According to r2SCANh, Cu2ZnSnS4 (CZTS) in I-42m (uniaxial [100] strain of +2.25%) has a computed min. direct gap of 1.010 eV, an energy difference ΔE with respect to the unstrained lattice of 1.672 meV/atom and a uniaxial stress σ (positive in tension) of 1.231 GPa.

According to HSE06 hybrid DFT, the yttrium scandium indium nitride YScIn2N4 in P4mm (biaxial ε∥ = -1%, (001) plane) has a computed min. direct gap of 1.676 eV, an energy difference ΔE with respect to the unstrained lattice of 2.494 meV/atom and a mean in-plane stress (negative in compression) of -3.183 GPa.